Ag1 Co1 La4 O8 in Cmmm by PBE+U -> highest spin magnetic moment among all atomic sites 2.150 μB